With HSE06, we obtain for In3Al2P3As2 (space group #160) ((0001)-plane biaxial strain: -3.6%) an a of 3.962 Å, a unit-cell parameter c of 51.40 Å, a volumetric mass density of 4.572 g/cm^3, a mean nearest-neighbor separation of 2.448 Å, a d_min(As–first shell) of 2.438 Å and a distance from arsenic to the furthest atom in its first coordination sphere of 2.608 Å.
Calculations on V5AlC2 (space group Immm) with r2SCAN yield an a of 3.057 Å, a lattice parameter b of 5.414 Å, a unit-cell parameter c of 11.05 Å, a volumetric mass density of 5.551 g/cm^3 and a mean nearest-neighbor separation of 2.167 Å.
Calculations on Cu2CrSiSe4 (space group Pmn21) (+3.6% biaxial strain in the (100) plane) with r2SCAN yield an a of 7.732 Å, a lattice parameter b of 6.755 Å, a unit-cell parameter c of 6.795 Å, a volumetric mass density of 4.894 g/cm^3, a mean nearest-neighbor separation of 2.369 Å and a d_min(Si–first shell) of 2.310 Å.
Experimentally, Sr3Ga2As4 (C2/c) has a density of 4.847 g/cm³ (single crystal, 200 K, calculated from X-ray cell). With r2SCAN, we obtain for Sr3Ga2As4 (space group #12) an a of 14.25 Å, a lattice parameter b of 4.249 Å, a unit-cell parameter c of 10.22 Å, a volumetric mass density of 4.723 g/cm^3, a mean nearest-neighbor separation of 2.650 Å and a lattice angle β of the conventional cell of 127.1 deg.